Simulation summary

Q: What does revPBE give for the (100) ordered MgSn0.5Si0.5N2 surface (#82) (slab thickness = 11.8 Å)?
A: The conduction band minimum below the vacuum level is 4.6 eV.

Q: What does SevenNet-l3i5 (machine-learned potential) give for the point defect N_O (site 2 of 6) in MgZn5O6 (#156) (site fraction 1/18)?
A: The substitution energy E_sub is 4.1 eV.